First-principles data

chalcostibite CuSbS2, temperature: 600, carriers: electrons, doping: 19 | strained cells' stresses (r2SCAN+rVV10) | longitudinal elastic modulus (AMSET input): 97 GPa
Mn8Ge [Fmmm, no. 69] | r2SCAN+rVV10, with independent particles | thin-film extinction coefficient (k) at λ = 365 nm: 2.51 | n (film, λ = 365 nm): 2.74
AsIO5 [Cc, no. 9], gap: HSE06, wavelength: 589, thickness: 500 | r²SCAN | theoretical Kane energy at the minimum direct band gap: 0.78 eV
NdScGe [I4/mmm] | r2SCAN, from the optical spectrum | plasma frequency of the conduction electrons: 2.18 eV
NdPtIn [P-62m] | r²SCAN (remark: 4f moments left out) | magnetization M: 0.00 μB per atom
CuMg2V2O8 [P21/c] | r2SCAN+U | density: 3.95 g/cc | energy above the convex hull of competing phases: 3 meV/atom
Sn3Mg2O8 [P6_3mc, no. 186] | Slack's formula on r2SCAN's elastic constants | Slack-model lattice thermal conductivity κ_L at 300 K: 3.9 W m-1 K-1
FeSbTe [P2_1/c, no. 14] | Boltzmann equation in r2SCAN+rVV10 | off-diagonal share of the lattice thermal conductivity at 300 K from r2SCAN Boltzmann transport: 0.79 % | highest-to-lowest directional ratio of lattice thermal conductivity κ_l at 300 K obtained by solving the BTE with r2SCAN force constants: 1.23 | lowest directional κ_L at 300 K (r2SCAN, phonon BTE): 15.10 W m-1 K-1 | average frequency-normalised phonon linewidth at 300 K (Boltzmann transport, r2SCAN): 0.45 % | r2SCAN BTE lattice thermal conductivity at 300 K, averaged over x, y and z: 17.14 W m-1 K-1
cyclododecasulfur (S) | the Bethe-Salpeter equation for an X-ray absorption spectrum (on r2SCAN's bands) (remark: at one of S's 4 sites) | BSE absorption cross-section at the first S K-edge peak: 0.61 Mb
NaCl-type LaSb | r²SCAN | rigidity modulus: 33 GPa | E: 83 GPa
monoclinic Gd2O3 [C2/m] | r²SCAN (remark: without scattering by spins) | κ_ph,a (300 K, r2SCAN BTE): 3.04 W m-1 K-1 | b-axis lattice thermal conductivity at 300 K from the Boltzmann transport equation with r2SCAN: 3.41 W m-1 K-1 | lattice contribution to the c-axis thermal conductivity at 300 K from Boltzmann transport theory at the r2SCAN level: 2.67 W m-1 K-1 | r2SCAN-BTE orientationally averaged lattice thermal conductivity at 300 K in the isotopically pure limit: 3.05 W m-1 K-1 | maximum directional lattice thermal conductivity at 300 K from the Boltzmann transport equation with r2SCAN: 3.41 W m-1 K-1 [expt.: Gd2O3 (Ia-3): thermal conductivity = 0.1 W/(cm K), or 10 W/(m K)]
GaZnAgS3 [Cm, no. 8] | an optimally tuned hybrid with spin-orbit coupling | theoretical energy gap: 2.37 eV
Co2YB2C [I4/mmm, no. 139], (110)-oriented surface | r²SCAN | work function φ: 3.54 eV
Be2Co7Tb3 [R-3m, no. 166] | PBEsol, harmonic | minimum PBEsol ω_opt at Γ (< 0 if imaginary): 76 cm-1 | PBEsol wavenumber of the highest mode at q = 0 with no LO-TO correction: 550 cm-1 | lowest phonon frequency at cell-doubling q-points (PBEsol, negative if imaginary): 45 cm-1 | GGA-PBEsol frequency of the leading phonon instability (negative, 0 if absent): 0 cm-1 | ω_max (PBEsol phonons): 550 cm-1 | PBEsol mean phonon frequency ⟨ω⟩: 207 cm-1
Sc2SbS [R-3m, no. 166] | r²SCAN | rms electron velocity at the Fermi level: 5.08 10⁵ m/s | ħω_p,a: 4.23 eV | Drude plasma frequency for E ∥ b: 4.23 eV | plasma energy along the c direction: 3.04 eV
Y4Ba3O9 [R32, no. 155] | r²SCAN | magnetization M: 0.00 μB per atom
Ga2BiP [I-42d] | r2SCAN+rVV10 | bulk modulus: 63 GPa
cubic TaC | r²SCAN | density: 14.43 g/cc | energy above the convex hull of competing phases: -30 meV/atom | atomization energy per atom: 8.47 eV per atom | Fermi-level density of states: 0.30 per eV per atom [expt.: density = 14.65 g/cm³ (cubic, single crystal, 298 K), cohesive energy = 1635 kJ/mol (B1)]
GaSr2GeP [P2_1/m, no. 11] | r²SCAN | maximum directional lattice thermal conductivity at 300 K from the Boltzmann transport equation with r2SCAN: 4.26 W m-1 K-1
hexagonal GaYO3 [P6_3cm, no. 185], (10-10)-oriented surface | r²SCAN | surface energy σ: 1.10 J m-2
CuAg2AsS4 [Pc, no. 7] | r2SCAN+rVV10 | formation enthalpy: -0.18 eV per atom
BaZr4S8 [R-3m] | r²SCAN | formation enthalpy: -1.96 eV per atom
BiO2 [C2/c, no. 15] | r2SCAN+U+rVV10 | rigidity modulus: 52 GPa | E: 132 GPa
MoAlGe [P3212] | r²SCAN | magnetization M: 0.00 μB per atom
Ta6S [P-1, no. 2] | r²SCAN | magnetization M: 0.00 μB per atom
MnP-type PdSi | r²SCAN | rigidity modulus: 67 GPa | E: 178 GPa
Zn3Mo [Pm-3m, no. 221] | r²SCAN | current spin polarization (I_maj − I_min)/(I_maj + I_min): 0.00 % | lowest plasma frequency ω_p along any direction: 4.02 eV | largest principal value of the plasma frequency tensor: 4.02 eV | ρλ figure of merit: 20.8 10⁻¹⁶ Ω m² | best-axis ρλ product: 20.8 10⁻¹⁶ Ω m² | resistivity–mean free path product along the least favorable axis: 20.8 10⁻¹⁶ Ω m²
GaInO3 II, temperature: 300, grain: 20, mass of: In, mass: 42.3 | Boltzmann equation in r2SCAN, with In's mass set to 42.3 | average lattice thermal conductivity at 300 K for a grain size of 20 nm (BTE, r2SCAN, atomic mass of one element modified): 8.64 W m-1 K-1
kesterite-type SnZnCu2S4 | r²SCAN | maximum directional lattice thermal conductivity at 300 K from the Boltzmann transport equation with r2SCAN: 9.51 W m-1 K-1
SnIn4O8 [C2/m, no. 12] | HSE | atomic volume: 14.4 Å³ per atom
NaSb2Te4 [R-3m], (0001) surface | r2SCAN+rVV10 | work function φ: 5.20 eV
Mg3GeN3 [R-3, no. 148] | r²SCAN | density: 3.35 g/cc | energy above the convex hull of competing phases: 133 meV/atom | atomization energy per atom: 4.02 eV per atom